First-principles data

Ge2Mn9Si (No. 164) by hybrid DFT (HSE06) (remark: doubtful: the cell isn't fully relaxed) → volume 16.4 Å³ per atom